Computed values

With r2SCAN+rVV10, we obtain for a neutral O vacancy in Sn3O4 (P21/c) (site 4e at 0.23 0.68 0.5, O-rich) a formation energy of 4.42 eV.
Calculations on O on As's site in Cd2GeSiAs4 (I-4) (in the growth that favours it most) with r2SCAN+rVV10 with HSE06 band edges yield a formation energy with Fermi level at valence band top (charge +1) of 2.27 eV, a formation energy with Fermi level at valence band top (charge 0) of 2.54 eV and a formation energy with Fermi level at valence band top (charge -1) of 2.93 eV.